Computed values

Q: What does ωB97M-V/C-PCM//B3LYP-D4 give for the aqueous cleavage of the Si-N bond of Si(NH2)3-NH2 (a cluster model of silicon nitride) by water (helped by NH4⁺) (3 added explicit waters, c(etchant) = 1 mol/L, associative path instead of the lowest path located) (remark: this method missed its lab check; ωB97M-V's Si-N barriers are far below those from measured etch rates)?
A: The ΔG‡ at 25 °C (maximum rise in G from the reactants or any prior minimum) is 53.5 kJ/mol.

Task: estimate the r²SCAN+rVV10//PBE0-D3(BJ) result for the gas-phase reaction Al(CH3CH(CH2)CH3)2Cl → Al(CH3CH(CH2)CH3)2 + Cl (remark: not checked against measurements).
Answer: ΔH_rxn at 298 K 508.3 kJ/mol

Q: What does ωB97M-V without VV10//ωB97X-D3(BJ) give for gaseous V(OMe)3 (name: trimethoxovanadium)?
A: The total dipole moment is 2.22 D.

Q: What does ωB97M-V//ωB97X-D3(BJ) give for gaseous Ir(PF3)⁺ (triplet, cation of: (trifluorophosphine)iridium) (remark: the singlet is spin-contaminated, so the true gap is probably about twice this)?
A: The electronic energy difference (singlet minus triplet) is 0.22 eV.

Q: What does r²SCAN+rVV10 give for an unsupported 6-cation-layer (001) slab cleaved from ferroelectric o-ZrO2 (Pca21) (polar axis c, with 2 × (O added as a peroxide) on each face per 27 Å² cell, faces named by its polarization as cut) (remark: not checked against measurements; the film left that phase as it relaxed, and what it became depends on the search)?
A: The excess stress per surface in the direction of the 5.06 Å cell edge (positive values tensile) is -1.83 N/m, the surface excess stress per side of the slab, at right angles to the 5.06 Å cell axis (negative if compressive) is 2.85 N/m and the magnitude of the excess shear stress per face along the 5.06 Å cell edge is 2.25 N/m.

Task: estimate the optB88-vdW//rev-vdW-DF2 result for the reaction cymene* → cyclo[C(C(CH3)2)CHCHC(CH3)CHCH]* + H* on Ru(10-11) (cymene: p-cymene) (remark: not checked against measurements).
Answer: reaction energy for separately adsorbed reactants and products -0.50 eV

Q: What does HSE06 ΔSCF on r²SCAN geometries give for a Ga atom (neighbours O at 1.85, 1.89, 1.95 and 2.02 Å; H at 1.64 Å; nearest metal Ga at 3.17 Å; 1.64 Å from the defect) at interstitial H (charge -1; as H on metal; nearest metals Ga at 1.6 Å, Ga at 1.7 Å, Ga at 2.5 Å, Ga at 2.6 Å and Ga at 3.2 Å) in am-Ga2O3 (remark: not checked against measurements; a learned potential made the glass; usually not the lowest form at this charge; without the cell's charged background, about 0.2 eV higher per unit of positive charge)?
A: The Ga 2p core-level binding energy shift relative to the Ga average in the defect-free film is -0.29 eV.

Q: What does RPBE//rev-vdW-DF2 give for the decomposition of surface-bound SiClCH3 to surface-bound SiCH3 and chlorine adatom on Mo(110) (remark: not checked against measurements)?
A: The reaction energy for separately adsorbed reactants and products is -1.55 eV.

Q: What does rev-vdW-DF2 give for the decomposition of surface-bound Al(CH3)Cl2 to surface-bound Al(CH3)Cl and chlorine adatom on Cu(111) (remark: this method puts whole depositions too far uphill)?
A: The reaction energy for separately adsorbed reactants and products is 0.21 eV.

Q: What does r²SCAN+rVV10 on rescaled r²SCAN geometries give for chlorine trapped by the scandium vacancy in ScAl (space group #221) (Cl surrounded by 1 Al and 4 Sc, one Al transferred from the Al to the Sc sublattice, including the cost of creating the vacancy, Cl from HCl decomposition with H2 evolution, removed Sc relative to the pure element) (remark: not checked against measurements)?
A: The energy of solution ΔE_sol (ZPE not included) is 1.87 eV and the impurity solution energy after r2SCAN zero-point correction is 1.87 eV.

Task: estimate the RPBE//rev-vdW-DF2 result for Ti(CH3CH(CH2)CH3)(CH3)Cl2 adsorbed on Al-terminated γ-TiAl(110) (remark: the same calculation in rev-vdW-DF2 missed its lab check).
Answer: formation energy taking Ti(s), CH4(g), HCl(g) and H2(g) as the reference states 0.85 eV

Q: What does transition-state theory on rev-vdW-DF2//r²SCAN+rVV10 give for the reaction Ru(chd)(CO)3 → Ru(chd)(CO)2* + CO (Ru(chd)(CO)3 = tricarbonyl(1,3-cyclohexadiene)ruthenium) at a full inhibitor layer of bis(dimethylamino)dimethylsilane (bound by SiMe2(NMe2)2 + H* → SiC4H12N* + C2H7N; 2.1 per nm²) on amorphous SiO2 with 4.1 OH per nm² (1.45 nm² cell, gas at 10 Pa) (remark: not checked against measurements; one patch of a glass that a learned potential made; the slab has a lower form; with estimated vibrations)?
A: The log10 of the site-normalised net rate (s⁻¹) at 150 °C, parallel reactions not considered is -21.3, the log10 of the site-normalised net rate (s⁻¹) at 250 °C, parallel reactions not considered is -17.3 and the log10 of the site-normalised net rate (s⁻¹) at 350 °C, parallel reactions not considered is -14.6.

Task: estimate the rev-vdW-DF2 result for P in place of one Ni atom in the top plane of the ferromagnetic Ni(100) surface.
Answer: P height above the topmost atoms of the clean surface -0.12 Å, deviation of the phosphorus atom from the regular lattice position 0.12 Å, d_min(P–Ni) 2.36 Å, net Bader charge of P -0.28 e, change in the slab's magnetic moment -2.4 μB and largest host-lattice atomic displacement u_max 0.09 Å

Q: What does r²SCAN-D4/SMD//B3LYP-D4 give for the aqueous etch step in which acetic acid breaks the Al-O bond of the Al2O3 model cluster Al(OH)2(H2O)-OAl(OH)2(H2O) (1 M etchant, 3 more waters treated explicitly, bond from the metal to the incoming group forms first) (remark: this method missed its lab check; includes the metal's uptake of water; the metal may hold too few waters; forms with a further bridge, which can be much lower, were left out)?
A: The Gibbs free energy of the reactant complex relative to the separated reactants at 25 °C is -17.2 kJ/mol, the Gibbs free energy of the first transition state (Al-O bond formation and H transfer) relative to the separated reactants at 25 °C is 3.7 kJ/mol, the ΔG(INT) relative to isolated reactants (bond unbroken, new metal-bound group other than H₂O, T = 25 °C) is -43.7 kJ/mol, the relative free energy of TS2 at 25 °C (Al-O cleavage, separated reactants taken as zero) is 8.5 kJ/mol and the relative Gibbs energy of the post-reaction complex (25 °C, separated reactants as zero) is -18.9 kJ/mol.

Q: What does optB86b-vdW give for a 5-layer stack of WS2 in AbA BcB CbC BcB CaC stacking (stacking notation starts at the bottom, capitals mark anions) (remark: not checked against measurements)?
A: The lattice constant set equal to that of the freestanding monolayer is 3.168 Å, the per-interface interlayer cohesive energy is 25.25 meV/Å^2, the ΔV (top vacuum − bottom vacuum) is -115.2 mV and the 2D sheet polarization normal to the plane (positive toward the top) is -1.020 pC/m.

Q: What does r²SCAN+rVV10 give for a full inhibitor layer of (3-aminopropyl)triethoxysilane (bound by APTES → SiC7H18NO2* + C2H5O*) on W (110), bare (1.48 nm² supercell, coverage of 1.3 molecules/nm²)?
A: The widest pinhole diameter upon removal of the most weakly adsorbed molecule is 5.9 Å, the van der Waals surface coverage is 0.91, the maximum pinhole diameter is 1.2 Å and the ⟨z_top⟩ of the adsorbed molecules relative to the surface is 5.8 Å.

Q: What does RPBE give for an isolated Ni adatom at the A-type step (square microfacet) of Co(0001)?
A: The distance to the nearest Co atom at the step's foot is 2.38 Å, the Bader atomic charge at the step foot is -0.09 e and the Hirshfeld local magnetic moment magnitude at the bottom of the step is 0.86 μ_B.

Task: estimate the ωB97M-V//ωB97X-D3(BJ) result for the gas-phase dissociation AlCl2(dmae) → AlCl(dmae) + Cl (dmae: 2-dimethylaminoethoxo) (remark: not checked against measurements).
Answer: BDE(0 K) 5.54 eV

Q: What does PBEsol ΔSCF on r²SCAN geometries give for the Ga_Al–Va_N pair in wurtzite aluminum nitride (space group #186) (charge -1, atom: Al with 3 N at 1.90 to 1.96 Å, 1.8 Å from the defect) (remark: such values missed their lab check, which had only other elements)?
A: The binding-energy shift of the Al 2p photoemission peak from its position in the defect-free material is -0.84 eV.

Task: estimate the HSE06 ΔSCF on r²SCAN+rVV10 geometries result for a C atom (in C4H12NSi; bonded to 3 H and N; one of 2 alike) of reacted SiMe3(NMe2) (split into C4H12NSi (on Ga and N) and CH3 (on Ga)) on pristine GaN(10-10) (adsorbed at an areal density of 1.01/nm²) (remark: its lab check passed, but had no case like this; other products may be lower).
Answer: E_B(C 1s) (adsorbate-free surface E_vac = 0, calibrated to one experimental line) 291.27 eV

Q: What does DD-RSH-CAM + a hydrogenic model with r²SCAN's band mass give for Br_N in anosovite-type tantalum(V) nitride (occupying 8f with 3 Ta neighbours at an average 2.01 Å)?
A: The (+/2+) defect level above the top of the valence band is 2.29 eV, the (+/2+) defect level below the bottom of the conduction band is 0.01 eV, the (0/+) defect level above the top of the valence band is 2.30 eV and the (0/+) defect level below the bottom of the conduction band is 0.00 eV.

Q: What does HSE06 give for Fe_C in cubic diamond (carbon) (total spin moment of 0 μB in the 0 charge state and 1 μB in the -1 charge state) (remark: such values missed their lab check)?
A: The luminescence band width at 0 K for capture of a hole by the defect with charge -1 is 0.25 eV.

Task: estimate the HSE06 result for the F_i–F_i pair in diamond cubic silicon (space group #227) (most stable configuration of each charge state) (remark: the pair may not be bound).
Answer: defect level E(+2/0) − E_v, hydrostatic strain with ΔV/V₀ = +1.5% 0.066 eV

Task: estimate the PBEsol result for Er-doped rutile TiO2 with 2 Er replacing Ti and 1 O vacancy per 16 formula units (minimum-energy configuration among those tried, relaxed to σ = 0, SG P1, ideal rutile axes a ≤ b, one domain, 0 K, constant strain) (remark: the same calculation in r2SCAN+rVV10 missed its lab check; the rutile cell can't hold a distortion that may lower it; the field probably drives it into or near another form; the cell is polar, so this may be a frozen ferroelectric's response; undoped rutile TiO2 comes out much too soft).
Answer: ε_r along c between E = −1 and +1 MV/cm 207, induced polarization at 1 MV/cm in the stiffer direction along the c axis 10.98 μC/cm², volumetric energy density stored at a c-axis bias of 1 MV/cm of the stiffer polarity 5.30 J/cm³, P_ind (1 MV/cm, c axis, softer polarity) 25.44 μC/cm² and stored energy density at 1 MV/cm along c (softer field polarity) 12.04 J/cm³

Q: What does r2SCAN give for an O atom (bonded to 2 Ga and 1 Zn; 2.83 Å from the defect) at an O vacancy holding one H (charge -1; as H on metal; the missing O was bonded to 1 Ga and 3 Zn; nearest metals Zn at 2.0 Å, Ga at 2.0 Å, In at 2.1 Å, Zn at 2.8 Å and Ga at 2.9 Å) in amorphous InGaZnO4 quenched at 3 K/ps (remark: such values missed their lab check; a learned potential made the glass; metals trap two of the electrons, and in HSE06 such forms are almost never as stable as charge +1)?
A: The ¹⁷O quadrupole coupling constant (C_Q) is 4.84 MHz and the electric-field-gradient (EFG) asymmetry η is 0.33.

Task: estimate the r²SCAN-D4//ωB97X-D3(BJ) result for the gas-phase dissociation Zr(OMe)4(OH2) → Zr(OMe)3(OH2) + OCH3 (remark: not checked against measurements).
Answer: BDE(0 K) 4.63 eV

Task: estimate the r²SCAN+rVV10 result for AlN:Mg,Ti (8.33 and 8.33 cat%, respectively), layered hexagonal structure with the layers fixed flat (ε_xx = ε_yy = 0% referred to the wurtzite phase's (0001) plane, one SQS realization, Al40Mg4Ti4N48).
Answer: average AIM (Bader) charge of Al 2.53 e, average AIM (Bader) charge of Mg 1.70 e, average AIM (Bader) charge of Ti 2.05 e and average AIM (Bader) charge of N -2.42 e

Q: What does r²SCAN+rVV10 on r²SCAN geometries give for cleavage fracture on a (111) plane decorated with Co_Al substitutional defects in Al (aluminum) (space group #225) (1 Co per 4 primitive in-plane unit cells (planar density 3.63 × 10¹⁴ cm⁻²), electrically neutral cell, fracture plane between layers initially 2.30 Å apart) (remark: not checked against measurements)?
A: The relaxed cleavage energy (sum over both faces) is 2.37 J/m².

Q: What does scalar-relativistic LDA give for the Na–Te pair (neutral atoms, isolated) (lowest-lying state found, measured from the free-atom dissociation limit) (remark: not checked against measurements)?
A: The pair potential V(r) at r = 1.3 Å is 26.58 eV, the pair potential V(r) at r = 1.4 Å is 17.98 eV, the pair potential V(r) at r = 1.5 Å is 12.19 eV, the pair potential V(r) at r = 1.6 Å is 8.131 eV, the pair potential V(r) at r = 1.8 Å is 3.073 eV and the pair potential V(r) at r = 2 Å is 0.381 eV.

Task: estimate the r²SCAN+rVV10 result for O-deficient, In-doped monoclinic ZrO2 (P21/c), 6.25% of cation sites holding In and 1.56% of O sites empty for charge neutrality (in-plane lattice fixed to the polar phase's (111) plane at +2% biaxial strain, most stable orientation of this phase, one Zr30In2O63 special quasirandom structure) (remark: not checked against measurements).
Answer: computed band gap E_g (counting any defect levels) 3.69 eV

Task: estimate the r²SCAN+rVV10 result for the reaction C2H5* → H* + C2H4(g) (β-hydride elimination; the group's β H atom goes to the Si atom that bore the alkyl) at two neighbouring atoms of a step's edge (Si-C2H5 and Si-H) on otherwise H-terminated 4H-SiC(000-1) with bilayer steps (in-plane supercell area 2.62 nm²).
Answer: ΔZPE‡ -0.15 eV and ΔE_ZPE of the reaction, with the products at infinite separation -0.18 eV

Task: estimate the PBEsol result for LuCd3 (space group #63) (r²SCAN meta-GGA geometry, axes labelled b, a, c from longest to shortest).
Answer: ρ₀λ product along a (constant mean free path approximation) 21.8 ×10⁻¹⁶ Ω m², ρ₀λ product along b (constant mean free path approximation) 16.8 ×10⁻¹⁶ Ω m², c-axis ρ₀λ figure of merit in the constant-mean-free-path approximation 11.3 ×10⁻¹⁶ Ω m² and resistivity × mean free path (constant MFP, based on direction-averaged conductivity) 15.5 ×10⁻¹⁶ Ω m²